{"formula": "Bi4Sb2S9", "case": "2D sheet", "xc": "DFT (PBEsol)", "heat of formation [eV/atom]": -0.3}